Crystal, Symmetry, measured, Functional, Calculated band gap [eV]
triclinic Ca16Zr15TiO48, "P-1, No. 2", -, r2SCAN0, 6.3
monoclinic Ba2Sr(BO3)2, "C2/m, No. 12", -, HSE06 hybrid DFT, 5.3
Li4SrCu2, Cmmm, -, r2SCAN meta-GGA, 0.0
rhombohedral BaTiO3, R3m, "BaTiO3 (tetragonal, P4mm): band gap 3.2 eV (approximate)", HSE06 hybrid DFT, 4.0
Ga4SbAs3, P-43m, "GaAs0.75Sb0.25 (alloy, F-43m): band gap 1.08 eV (film, 300 K, photoemission)", r2SCAN+rVV10, 0.4
monoclinic Cs2Hg2NiBr8, "C2/m, No. 12", -, HSE06 hybrid DFT, 3.0
monoclinic Tc3CoRu9, "Pm, No. 6", -, r2SCAN meta-GGA, 0.0
NaIn3As2Se2, P-4m2, -, DD-r2SCANH with spin-orbit coupling, 1.2
Ba24MnZr5O36, P-3, -, HSE06 hybrid DFT, 3.8
ferberite (FeWO4), P2/c, -, r2SCAN+U, 1.8
triclinic Bi17In6AlO36, "P1, No. 1", -, r2SCANh, 3.1
monazite-type CaSeO4, -, -, HSE06 hybrid DFT, 5.8